Within r²SCAN, AgRhF6 (P-1) is found to have an electron mass (at 28° from c) of 1.4 m_e, an electron mass (at 28° from a) of 2.7 m_e and an electron mass (at 11° from the normal to the ac plane) of 9.5 m_e.
KBaCuH4 (P2_1/m) was studied in r²SCAN, where its electron mass (along b) equals 0.61 m_e, its electron mass (at 7° from the normal to the ab plane) equals 0.73 m_e and its electron mass (at 7° from a) equals 1.1 m_e.
Mg2Cr3O8 (P-1) was studied in r2SCAN+U, where its electrons per atom (filled shells, Cr 3d) equals 3.9, its band centre from the valence band top (filled shells, Cr 3d) equals -3.38 eV, its electrons per atom (filled shells, O 2p) equals 5.0 and its band centre from the valence band top (filled shells, O 2p) equals -3.54 eV.
Within r²SCAN, YMgPt4Ga2 (R-3m) is found to have a shear modulus of 44.0 GPa, a Young's modulus of 119 GPa, a Poisson ratio of 0.36, a density of 12.6 g/cm³, a hydrostatic bulk modulus of 132 GPa and a universal anisotropy index of 0.72.